DFT results

| Crystal | Symmetry | Method | Remark | Mixing energy relative to Pb₂Sn₂SeTe₃ and Pb₂Sn₂SeS₃ in the Cmmm structure [meV atom⁻¹] |
|---|---|---|---|---|
| Pb4Sn4Se2Te5S | C2/m | LDA | doubtful: it includes the strain energy of another functional's geometry | 7.255 |